{"formula": "C2H4(ads) → CH2CH(ads) + H(ads) on Si-terminated Mo5Si3(110)", "xc": "harmonic transition-state theory on rev-vdW-DF2", "remark": "this method missed its lab check on barriers", "log10 k_f(200 °C) in s⁻¹": 5.4, "log10 k_f(300 °C) in s⁻¹": 6.7, "log10 k_f(400 °C) in s⁻¹": 7.5, "log10 of the reverse rate constant in s⁻¹ at 300 °C, per site at unit coverages": 7.5, "log10 γ at 300 °C, γ = reaction probability per gas-surface collision": 0.0}